DFT results

Compound & Space group & System & Theory & Remark & Electronic density of states near the Fermi level (within about 0.4 eV) [states/eV per atom] \\
\hline
tetragonal CoFeMn2N4 & I-4, tetragonal & - & HISS & - & 0.296 \\
tetragonal AlRh4Ca2Si3 & P-4m2, tetragonal & neutral vacancy on the Al sublattice, 40-atom simulation cell & HSE & - & 0.324 \\
triclinic In4Ba9 & P-1, triclinic & - & AM05 & - & 1.106 \\
monoclinic Nb3B4 & C2/m, monoclinic & Al-for-B substitution (3-fold site), site fraction 1/20 & HSE03 & - & 0.264 \\
YCu3Ga2 & P63/mmc & neutral Cu vacancy (12-fold site), 36-atom cell & HSE & - & 0.367 \\
TaIr & Pmma & Pb substituting for Ir (site 2 of 2), 1 in 12 & HSE & - & 0.586 \\
rhombohedral Zr5P2S4 & R-3m, rhombohedral & neutral vacancy on the Zr sublattice (site 3 of 3), 33-atom simulation cell & LDA & - & 0.456 \\
B20 nickel monosilicide & P2_13, cubic & Sn-for-Ni substitution, site fraction 1/16 & r²SCAN & - & 0.335 \\
Hf8Ni4As3P & Cm & - & HISS & - & 0.400 \\
monoclinic Zn11Sr3 & C2/m, monoclinic & neutral O at an interstitial site, 28-atom simulation cell & HSE & - & 0.293 \\
orthorhombic Sc3Mg5 & Cmmm, orthorhombic & - & LDA & - & 0.921 \\
In3S4 & I41/amd & - & HSE & - & 0.303 \\
TiMoSeTe3 & P-1 & neutral Se vacancy, 24-atom cell & rVV10 & doubtful: the average over energy may be far from the value at the Fermi level itself, and can even change the other way & 0.595 \\
triclinic Nb2TiAs & P1, triclinic & neutral vacancy on the Ti sublattice, 32-atom simulation cell & r2SCAN+SOC & - & 0.770 \\
orthorhombic RhTa & Pmma, orthorhombic & Ti-for-Ta substitution (site 1 of 2), site fraction 1/12 & SOGGA & - & 0.858 \\
cubic NiPdScMg & F-43m, cubic & neutral Pd on the Ni site, 32-atom simulation cell & r²SCAN & - & 0.583 \\